Computed values

SnTlAgF6 [No. 149], neutral argon interstitial, vs. pure elements, 27 atoms/cell
functional: DFT-PBEsol
formation energy: 0.35 eV

BiInPt2Hf2 [No. 122], neutral bismuth-on-hafnium antisite defect, vs. pure elements, 24 atoms/cell
functional: DFT (LDA)
remark: doubtful: it includes the strain energy of another functional's geometry
formation energy: 2.19 eV

BaO2F [R3m], neutral F vacancy, 32-atom cell, from the pure elements
functional: SevenNet-0 (machine-learned potential)
formation energy: 2.33 eV

Cu6MgSi2 [No. 123], neutral interstitial magnesium, vs. pure elements, 36 atoms/cell
functional: rev-vdW-DF2
remark: doubtful: it includes the strain energy of another functional's geometry
formation energy: 0.86 eV

Ga8Te3SeS4 [No. 1], neutral interstitial gallium, vs. pure elements, 32 atoms/cell
functional: r2SCAN+D3(BJ)
formation energy: 1.72 eV

Bi2Sb2Te3 [No. 166], neutral antimony-site vacancy, vs. pure elements, 28 atoms/cell
functional: r2SCAN+D4+SOC
remark: doubtful: it includes the strain energy of another functional's geometry
formation energy: 0.52 eV

Ta2Hf3S2Se8 [No. 8], neutral tantalum-site vacancy (next to 1 S and 5 Se), vs. pure elements, 30 atoms/cell
functional: rev-vdW-DF2
remark: doubtful: it includes the strain energy of another functional's geometry
formation energy: 3.38 eV

Al6GaP3As4 [No. 44], neutral gallium-on-arsenic antisite defect (site 4 of 4), vs. pure elements, 28 atoms/cell
functional: DFT-PBEsol
formation energy: 2.86 eV